CaAlAsO (space group P63mc)
functional: r²SCAN+D3(BJ)
remark: doubtful
electron band mass: 0.32 m₀

ZnMgS2 (space group Cm)
functional: LDA
electron band mass: 0.21 m₀

Cd4ZnSeTe4 (space group Cm)
functional: LDA
electron band mass: 0.04 m₀

SnScSbTe4 (space group Cm)
functional: rev-vdW-DF2
remark: doubtful
electron band mass: 1.08 m₀

SrV2O6 (space group C2/m)
functional: MS0
remark: doubtful
electron band mass: 2.11 m₀

Bi4CaSrBa2Li4 (space group C2/m)
functional: r²SCAN
remark: doubtful
electron band mass: 0.37 m₀

RhNaSe2 (space group R-3m)
functional: LDA
electron band mass: 0.24 m₀

ScBiSb2Se6 (space group Cm)
functional: HISS
electron band mass: 0.31 m₀

CdCaC4N4S4 (space group C2)
functional: GLLB-SC
remark: doubtful
electron band mass: 1.82 m₀

RhInNa2Se4 (space group P2/m)
functional: HSE
electron band mass: 0.30 m₀

CdK2SiTe4 (space group I-42m)
functional: GGA-PBEsol
electron band mass: 0.32 m₀

Mg8Si3GeO16 (space group Pm)
functional: r²SCAN
electron band mass: 0.46 m₀

CdAg2SiS4 (space group Pmn21)
functional: r²SCAN
electron band mass: 0.22 m₀

InAl2Cu3Se6 (space group C2)
functional: HSE06+D3(BJ)
electron band mass: 0.20 m₀

IrCdRbCl6 (space group P312)
functional: HSE
remark: doubtful
electron band mass: 4.22 m₀

Pt3NiO8 (space group R-3m)
functional: HISS
electron band mass: 1.87 m₀

V2AgLi5S6Se2 (space group Cm)
functional: GGA-PBEsol
electron band mass: 2.30 m₀

Zn3TeSe2 (space group I212121)
functional: EV93
electron band mass: 0.10 m₀

Ca2Mg2SiGe (space group Imma)
functional: r²SCAN
remark: doubtful: the gap is so narrow that the bands may be inverted
electron band mass: 0.26 m₀

MgN6 (space group Fddd)
functional: r²SCAN
remark: doubtful
electron band mass: 3.17 m₀

MgI2 (space group R-3m)
functional: r²SCAN+D3(BJ)
electron band mass: 0.59 m₀

SrRbCl2Br (space group P4/mbm)
functional: sX-LDA
electron band mass: 0.40 m₀

InAl3Ba6O12 (space group Amm2)
functional: r²SCAN
electron band mass: 0.63 m₀

AuMnO3 (space group P21/m)
functional: HSE
remark: not the ground state
electron band mass: 1.03 m₀